## VMoGe<sub>4</sub> (No. 67), (2,2) superlattice
DFT (r2SCAN) results
mean distance from V to its 10 nearest neighbours: 2.687 Å